## Zr4GeC2 in Cmcm
r2SCAN meta-GGA results
imaginary part of the interband dielectric function at 3 eV: 15
imaginary part of the interband dielectric function at 5 eV: 8.6

## PdCo2Se4 in C2/m
r2SCAN meta-GGA results
imaginary part of the interband dielectric function at 0.5 eV: 26
imaginary part of the interband dielectric function at 0.75 eV: 25
imaginary part of the interband dielectric function at 1 eV: 30
imaginary part of the interband dielectric function at 1.25 eV: 27
imaginary part of the interband dielectric function at 1.5 eV: 23
imaginary part of the interband dielectric function at 2 eV: 17

## AuNi2Sr2 in Immm
r2SCAN meta-GGA results
imaginary part of the interband dielectric function at 3 eV: 9.1
imaginary part of the interband dielectric function at 5 eV: 3.5

## Al5Mn2Ti in I4/mmm
r2SCAN meta-GGA results
imaginary part of the interband dielectric function at 3 eV: 14
imaginary part of the interband dielectric function at 5 eV: 12

## ZrHf5N6 in C2/m
r2SCAN meta-GGA results
imaginary part of the interband dielectric function at 3 eV: 0.84
imaginary part of the interband dielectric function at 5 eV: 2.1

## Pt7Ag3 in Amm2
r2SCAN meta-GGA results
imaginary part of the interband dielectric function at 3 eV: 11
imaginary part of the interband dielectric function at 5 eV: 4.7

## Ru3Ta in R-3m
r2SCAN meta-GGA results
imaginary part of the interband dielectric function at 0.5 eV: 139
imaginary part of the interband dielectric function at 0.75 eV: 98
imaginary part of the interband dielectric function at 1 eV: 74
imaginary part of the interband dielectric function at 1.25 eV: 54
imaginary part of the interband dielectric function at 1.5 eV: 41
imaginary part of the interband dielectric function at 2 eV: 31

## Y5AsTe5 in C2/m
r2SCAN+rVV10 results
imaginary part of the interband dielectric function at 0.5 eV: 2.2
imaginary part of the interband dielectric function at 0.75 eV: 4.9
imaginary part of the interband dielectric function at 1 eV: 7.0
imaginary part of the interband dielectric function at 1.25 eV: 3.2
imaginary part of the interband dielectric function at 1.5 eV: 1.9
imaginary part of the interband dielectric function at 2 eV: 2.7

## Ga3RhNb2 in P6_3/mmc
r2SCAN meta-GGA results
imaginary part of the interband dielectric function at 0.5 eV: 51
imaginary part of the interband dielectric function at 0.75 eV: 42
imaginary part of the interband dielectric function at 1 eV: 41
imaginary part of the interband dielectric function at 1.25 eV: 40
imaginary part of the interband dielectric function at 1.5 eV: 29
imaginary part of the interband dielectric function at 2 eV: 20

## Pd4SbTe in Cmc21
r2SCAN meta-GGA results
imaginary part of the interband dielectric function at 0.5 eV: 75
imaginary part of the interband dielectric function at 0.75 eV: 58
imaginary part of the interband dielectric function at 1 eV: 45
imaginary part of the interband dielectric function at 1.25 eV: 32
imaginary part of the interband dielectric function at 1.5 eV: 25
imaginary part of the interband dielectric function at 2 eV: 17

## Sn2In2Au3 in C2/m
r2SCAN meta-GGA results
imaginary part of the interband dielectric function at 0.5 eV: 84
imaginary part of the interband dielectric function at 0.75 eV: 67
imaginary part of the interband dielectric function at 1 eV: 50
imaginary part of the interband dielectric function at 1.25 eV: 32
imaginary part of the interband dielectric function at 1.5 eV: 26
imaginary part of the interband dielectric function at 2 eV: 25

## Sc2PBr2 in P-3m1
r2SCAN+rVV10 results
imaginary part of the interband dielectric function at 3 eV: 2.3
imaginary part of the interband dielectric function at 5 eV: 5.5

## GaPtMo3N in P2_13
r2SCAN meta-GGA results
imaginary part of the interband dielectric function at 0.5 eV: 110
imaginary part of the interband dielectric function at 0.75 eV: 78
imaginary part of the interband dielectric function at 1 eV: 46
imaginary part of the interband dielectric function at 1.25 eV: 36
imaginary part of the interband dielectric function at 1.5 eV: 32
imaginary part of the interband dielectric function at 2 eV: 32

## Ag2GeAsSe4 in P1
r2SCAN meta-GGA results
imaginary part of the interband dielectric function at 0.5 eV: 27
imaginary part of the interband dielectric function at 0.75 eV: 14
imaginary part of the interband dielectric function at 1 eV: 9.0
imaginary part of the interband dielectric function at 1.25 eV: 6.0
imaginary part of the interband dielectric function at 1.5 eV: 4.7
imaginary part of the interband dielectric function at 2 eV: 12

## AgPt5Y6 in Immm
r2SCAN meta-GGA results
imaginary part of the interband dielectric function at 3 eV: 5.3
imaginary part of the interband dielectric function at 5 eV: 13

## WFe4Pt in F-43m
r2SCAN meta-GGA results
imaginary part of the interband dielectric function at 0.5 eV: 53
imaginary part of the interband dielectric function at 0.75 eV: 68
imaginary part of the interband dielectric function at 1 eV: 59
imaginary part of the interband dielectric function at 1.25 eV: 42
imaginary part of the interband dielectric function at 1.5 eV: 33
imaginary part of the interband dielectric function at 2 eV: 29

## Sc6TeSe5 in C2/m
r2SCAN meta-GGA results
imaginary part of the interband dielectric function at 0.5 eV: 31
imaginary part of the interband dielectric function at 0.75 eV: 27
imaginary part of the interband dielectric function at 1 eV: 26
imaginary part of the interband dielectric function at 1.25 eV: 11
imaginary part of the interband dielectric function at 1.5 eV: 7.1
imaginary part of the interband dielectric function at 2 eV: 3.5

## Sn2NiCoLa6 in I4/mmm
r2SCAN meta-GGA results
imaginary part of the interband dielectric function at 0.5 eV: 57
imaginary part of the interband dielectric function at 0.75 eV: 37
imaginary part of the interband dielectric function at 1 eV: 29
imaginary part of the interband dielectric function at 1.25 eV: 32
imaginary part of the interband dielectric function at 1.5 eV: 23
imaginary part of the interband dielectric function at 2 eV: 16

## Ga3Au3Sr in Pmmn
r2SCAN meta-GGA results
imaginary part of the interband dielectric function at 0.5 eV: 75
imaginary part of the interband dielectric function at 0.75 eV: 57
imaginary part of the interband dielectric function at 1 eV: 55
imaginary part of the interband dielectric function at 1.25 eV: 41
imaginary part of the interband dielectric function at 1.5 eV: 26
imaginary part of the interband dielectric function at 2 eV: 14

## Mg10LaCa in Pmmm
r2SCAN meta-GGA results
imaginary part of the interband dielectric function at 0.5 eV: 93
imaginary part of the interband dielectric function at 0.75 eV: 49
imaginary part of the interband dielectric function at 1 eV: 42
imaginary part of the interband dielectric function at 1.25 eV: 38
imaginary part of the interband dielectric function at 1.5 eV: 33
imaginary part of the interband dielectric function at 2 eV: 17

## TiSbS4 in C2/m
r2SCAN+rVV10 results
imaginary part of the interband dielectric function at 3 eV: 4.4
imaginary part of the interband dielectric function at 5 eV: 13

## Al3Cu2CoZr2Hf in Amm2
r2SCAN meta-GGA results
imaginary part of the interband dielectric function at 3 eV: 14
imaginary part of the interband dielectric function at 5 eV: 8.1

## Zn4PtRh2 in I4/mmm
r2SCAN meta-GGA results
imaginary part of the interband dielectric function at 3 eV: 10
imaginary part of the interband dielectric function at 5 eV: 5.5

## BiSm2O2 in I4/mmm
r2SCAN meta-GGA results
imaginary part of the interband dielectric function at 3 eV: 1.6
imaginary part of the interband dielectric function at 5 eV: 9.1